- ilmenite-type magnesium metagermanate in R-3: optPBE-vdW hole mass (harmonic mean over directions) 2.062 m_e
- Zr2TiRh3 in Immm: r²SCAN lattice constant a 3.185 Å, lattice constant b 4.345 Å, lattice constant c 14.76 Å, density 8.767 g/cm³, mean distance to the nearest neighbour 2.659 Å
- B4 V1 W1 in Pmma: r²SCAN lattice constant a 3.027 Å, lattice constant b 3.130 Å, lattice constant c 10.49 Å, density 9.290 g/cm³, mean distance to the nearest neighbour 1.930 Å
- ordered CsI1.5Br0.5 in C2/m: PBEsol formation energy -1.2 eV per atom
- Al3 As2 Ga1 P2 in Amm2, -2.4% biaxial strain in the (010) plane, other dimensions held: HSE06 computed smallest direct gap 1.859 eV, energy relative to the unstrained cell 16.40 meV/atom, mean in-plane stress, positive in tension -5.291 GPa
- H2TaNbO6 in R3: HSE06 computed band gap 3.9 eV
- MgTcF6 in R-3, at 10 GPa: r²SCAN lattice constant a 4.637 Å, lattice constant c 13.60 Å, density 4.649 g/cm³, mean distance to the nearest neighbour 1.921 Å, shortest distance from Tc to its first shell of neighbours 1.920 Å, longest distance from Tc to its first shell of neighbours 1.920 Å
- TaRh4Al5 in P4/mmm: rSCAN (remark: doubtful: it includes the strain energy of another functional's geometry) formation energy -1.0 eV per atom
- CoRhCl6 in R-3, at 12 GPa: r²SCAN lattice constant a 5.459 Å, lattice constant c 15.31 Å, density 4.724 g/cm³, mean distance to the nearest neighbour 2.212 Å, shortest distance from Co to its first shell of neighbours 2.199 Å, longest distance from Co to its first shell of neighbours 2.199 Å
- Al1 V3 in P4/mmm: r²SCAN density of states within about 0.2 eV of the Fermi level 0.703 states/eV per atom, mean Fermi velocity 2.918 10⁵ m/s, shear modulus (Hill average) 77.92 GPa, Young's modulus (Hill average) 202.6 GPa, elastic constant C11 280.6 GPa, elastic constant C12 117.3 GPa
- Nb2 Sc1 Ta6 in P-3m1, +1% uniaxial strain along [11-20]: r²SCAN lattice constant a 4.696 Å, lattice constant c 8.708 Å, density 13.04 g/cm³, mean distance to the nearest neighbour 2.803 Å, shortest distance from Nb to its first shell of neighbours 2.740 Å, longest distance from Nb to its first shell of neighbours 2.925 Å
- Lu2TaNbO8 in P2: r²SCAN lattice constant a 5.065 Å, lattice constant b 5.384 Å, lattice constant c 5.254 Å, density 8.759 g/cm³, mean distance to the nearest neighbour 1.967 Å, β of the conventional cell 95.87 °
- Sc2Ir in I4/mcm: r²SCAN volume 20 Å³ per atom
- Mg3BN3 in P4/mmm, -1% biaxial strain in the (001) plane: HSE06 computed band gap 1.4 eV
- Cr2 Hf1 N1 in Amm2: PET-OMat-S (machine-learned potential) energy relative to the Cmmm order 194.3 meV/atom
- F2 H2 Sn1 in C2/c, at 1 GPa: PBEsol+D3(BJ) computed smallest direct gap 5.158 eV